Computed values

Within r2SCAN+rVV10 shifted to the HSE06 gap, C₆H₆N₄O (space group P2₁/c) is found to have an onset of direct absorption at 1 per μm of 2.91 eV, a calculated onset above band gap of 0.00 eV, an onset of direct absorption at 10 per μm of 3.02 eV, a direct absorption at 589 nm of 0.00 per μm and an efficiency of an ideal solar cell 0.5 μm thick by direct absorption of 5.7 %.